Simulation summary

- monoclinic ZrO2 [P21/c], interstitial H next to interstitial O, charge 0, spin 1/2, about C1 symmetry, nucleus: Zr with 7 O at 2.04 to 2.30 Å, 2.22 Å from the atom with the most spin: PBEsol on HSE06 geometries (remark: this charge is never the stable one; the isotropic part is numerically unsure by about 3 MHz; the isotropic part lacks core polarization) a_iso(⁹¹Zr) 6.55 MHz